LuSiI [P$\bar{3}$m1, #164]
functional: r2SCAN+rVV10
volume: 26.1 Å³ per atom

Tl$_{5}$Se$_{2}$I [I4/mcm, #140]
functional: r2SCAN+rVV10
density-of-states mass of the electrons: 0.55 mₑ
electron mass in the lightest direction: 0.33 mₑ
electron mass in the heaviest direction: 0.34 mₑ
electrons' distance to the next band at their edge: 0.11 eV
density-of-states mass of the holes: 0.50 mₑ
hole mass in the lightest direction: 0.23 mₑ

KCu$_{2}$TaS$_{4}$ (potassium copper tantalum sulfide) [Ama2, #40]
functional: r2SCAN+rVV10
hole mass in the heaviest direction: 5.24 mₑ
holes' distance to the next band at their edge: 0.62 eV
electrons' least distance to the next band, among the states near their edge: 0.00 eV
holes' least distance to the next band, among the states near their edge: 0.05 eV

KZrS$_{2}$ (potassium zirconium sulfide) [R$\bar{3}$m, #166]
functional: r²SCAN
magnetic moment: 0.00 μB per atom

AgC4N3 [R-3c]
functional: r2SCAN, of the electrons alone, at long wavelengths
refractive index: 1.914
birefringence: 0.391

Pb2HgO2I2 [C2/m]
functional: r2SCAN+rVV10
volume: 25.6 Å³ per atom

Ca$_{4}$N$_{2}$S [Fd$\bar{3}$m, #227]
functional: r²SCAN
formation energy: -1.34 eV per atom

Sr$_{2}$PdTiO$_{6}$ (strontium palladium titanium oxide) [R$\bar{3}$, #148]
functional: r²SCAN
formation energy: -2.53 eV per atom